{"formula": "decomposition of SiH3CH3* to SiH2CH3* + H* over silicon-terminated Mo3Si(110) with preadsorbed bromine (7.4 atoms/nm²)", "case": "cell cross-section 1.35 nm^2", "xc": "rev-vdW-DF2", "remark": "this method missed its lab check on clean surfaces' barriers; the layer rearranges into a higher form than its reference, and a lower one may exist; it binds differently on the clean surface", "energy of the transition state less that on the clean surface, both relative to the gas [eV]": 1.83}